First-principles data

When Co₃Ni₂Si₁₀ (P-1, #2) is calculated with DFT (LDA), the unit-cell parameter a is 3.740 Å, the b lattice parameter is 6.488 Å and the cell parameter along the c axis is 8.346 Å.
We ran DFT-PBE on HfTiN (Pmn2₁, #31) and found that its unit-cell parameter a is 3.151 Å, its b lattice parameter is 5.212 Å, its cell parameter along the c axis is 5.117 Å, its mass density is 9.501 g/cm3, its mean nearest-neighbor separation is 2.145 Å and its shortest nearest-neighbor distance is 2.104 Å.